Computed values

Zr2FeCo [P4/mmm, No. 123] by r²SCAN + spin-orbit coupling -> μ_orb of Zr (spins ∥ c) -0.017 μB, μ_orb of Fe (spins ∥ c) 0.028 μB, m_orb(Zr) for M ∥ a -0.017 μB, m_orb(Fe) for M ∥ a 0.028 μB
TaFeRhPt [Pmmm, No. 47] by r²SCAN + spin-orbit coupling -> Rh orbital magnetic moment (spin quantization axis along b) -0.008 μB, Pt orbital magnetic moment (spin quantization axis along b) 0.016 μB
Fe2RhPd2 [C2/m, No. 12] by r²SCAN + spin-orbit coupling -> orbital magnetic moment of iron with spins along [1 0 0.44] 0.066 μB, orbital magnetic moment of rhodium with spins along [1 0 0.44] 0.069 μB, orbital magnetic moment of palladium with spins along [1 0 0.44] 0.037 μB, Fe orbital magnetic moment (spin quantization axis along b) 0.060 μB, Rh orbital magnetic moment (spin quantization axis along b) 0.064 μB, Pd orbital magnetic moment (spin quantization axis along b) 0.033 μB
Fe2Ni3Pd4 [C2/m, No. 12] by r²SCAN + spin-orbit coupling -> orbital magnetic moment of iron with spins along [0.71 0 1] 0.059 μB, Fe orbital moment for magnetization along [1 0 −4] 0.058 μB
RbGdO2 [R-3m, No. 166] by r²SCAN + spin-orbit coupling -> m_orb(Gd) for M ∥ a 0.016 μB, orbital magnetic moment of gadolinium with spins along [0.16 0.32 1] 0.018 μB
Fe3Pd6Cu2 [C2/m, No. 12] by r²SCAN + spin-orbit coupling -> orbital magnetic moment of copper with spins along [0.19 0 1] 0.004 μB
YMn4Al8 [I4/mmm] by r²SCAN + spin-orbit coupling -> μ_orb of Mn (spins ∥ c) 0.021 μB, m_orb(Mn) for M ∥ a 0.015 μB
Ti8CoAg3 [P4/mmm] by r²SCAN + spin-orbit coupling -> m_orb(Co) for M ∥ a 0.039 μB
CrNi14As [P4/mmm, No. 123] by r²SCAN + spin-orbit coupling -> μ_orb of Cr (spins ∥ c) 0.004 μB, m_orb(Cr) for M ∥ a 0.009 μB
Ag2CrV2S6 [C2/m, No. 12] by r²SCAN + spin-orbit coupling -> orbital magnetic moment of chromium with spins along [1 0 0.15] -0.016 μB, orbital magnetic moment of chromium with spins along [0.07 0 1] -0.012 μB
Sc5Fe2Cu [I4/mcm] by r²SCAN + spin-orbit coupling -> μ_orb of Fe (spins ∥ c) 0.044 μB, m_orb(Fe) for M ∥ a 0.046 μB
Mn2Co4Ga2C [I4/mmm, No. 139] by r²SCAN + spin-orbit coupling -> μ_orb of Mn (spins ∥ c) 0.018 μB, m_orb(Mn) for M ∥ a 0.015 μB
Sr3Cu2Fe2O5S2 [I4/mmm] by r²SCAN + spin-orbit coupling -> μ_orb of Fe (spins ∥ c) 0.017 μB, Fe orbital moment for magnetization along [110] 0.018 μB
TiMnCu4Al2 [P4/mmm, No. 123] by r²SCAN + spin-orbit coupling -> μ_orb of Mn (spins ∥ c) 0.008 μB, m_orb(Mn) for M ∥ a 0.006 μB
ScCr2B4 [Immm, No. 71] by r²SCAN + spin-orbit coupling -> orbital magnetic moment of chromium with spins along [1 0.92 0] -0.013 μB, μ_orb of Cr (spins ∥ c) -0.013 μB
NbMnNi4 [C2/m, No. 12] by r²SCAN + spin-orbit coupling -> orbital magnetic moment of manganese with spins along [0.08 0 1] 0.015 μB, Mn orbital magnetic moment (spin quantization axis along b) 0.018 μB
MnPd7 [Cmmm] by r²SCAN + spin-orbit coupling -> m_orb(Mn) for M ∥ a 0.015 μB, Mn orbital magnetic moment (spin quantization axis along b) 0.015 μB
Mn2Au6In [C2/m, No. 12] by r²SCAN + spin-orbit coupling -> orbital magnetic moment of manganese with spins along [1 0 −0.37] -0.005 μB, orbital magnetic moment of indium with spins along [1 0 −0.37] -0.001 μB, Mn orbital magnetic moment (spin quantization axis along b) -0.007 μB, In orbital magnetic moment (spin quantization axis along b) -0.002 μB
MnSb2S4 [C2/m, No. 12] by r²SCAN + spin-orbit coupling -> orbital magnetic moment of manganese with spins along [0.31 0.08 1] 0.006 μB, orbital magnetic moment of manganese with spins along [1 −0.07 −0.33] 0.005 μB
MgWF6 [R-3, No. 148] by r²SCAN + spin-orbit coupling -> μ_orb of W (spins ∥ c) -0.232 μB, μ_orb of F (spins ∥ c) 0.005 μB, m_orb(W) for M ∥ a -0.405 μB, m_orb(F) for M ∥ a -0.004 μB
Mn6Ga2CN [Fm-3m, No. 225] by r²SCAN + spin-orbit coupling -> μ_orb of Mn (spins ∥ c) 0.011 μB, m_orb(Mn) for M ∥ a 0.008 μB
SrMnGa2Ge [P4/mmm] by r²SCAN + spin-orbit coupling -> μ_orb of Mn (spins ∥ c) 0.010 μB, m_orb(Mn) for M ∥ a 0.014 μB
FeNiGaAl [Pmmm, No. 47] by r²SCAN + spin-orbit coupling -> Fe orbital magnetic moment (spin quantization axis along b) 0.039 μB, μ_orb of Fe (spins ∥ c) 0.048 μB
Mg4CoSn [Immm] by r²SCAN + spin-orbit coupling -> Sn orbital magnetic moment (spin quantization axis along b) 0.002 μB, μ_orb of Sn (spins ∥ c) 0.001 μB